First-principles data

At the PET-MAD-S 1.6 (machine-learned potential) level, InSb (space group Pmna) (+3% uniaxial strain along [001]) shows an E_strained − E_unstrained of 3.889 meV/atom and a uniaxial tensile stress (negative in compression) of 1.362 GPa. At the r2SCAN+rVV10 level, GeSnO2I2 (space group P4mm) (on the lattice of GeSnO2Br2) shows a theoretical band-gap energy of 0.00 eV.